Computed values

When Zr2Ni2Si [#71] is calculated with PBEsol, the lowest optical-branch frequency at the BZ center (negative for an imaginary mode) is 140.1 cm⁻¹, the electron-phonon interaction constant lambda is 0.739 and the average distance an electron travels between collisions at 300 K is 2.517 nm.

When MnV3P2 [#107] is calculated with PBEsol, the lowest optical-branch frequency at the BZ center (negative for an imaginary mode) is 164.1 cm⁻¹.

We ran MACE-MPA-0 (machine-learned potential) on SnGe2SSeTe [#8] and found that its isotropic shear modulus μ (Hill approximation) is 11.68 GPa, its Hill-averaged Young's modulus is 29.25 GPa, its highest zone-center phonon frequency of the computed cell is 245.0 cm⁻¹, its formation energy referenced to the Cm phases of Ge3SSeTe and Sn3SSeTe is -0.302 meV/atom, its ν_H is 0.252 and its v_L (polycrystal) is 2.599 km/s.

We ran r2SCAN on CaZn2O3 [#186] and found that its hole effective mass (harmonic mean over directions) is 1.165 m_e.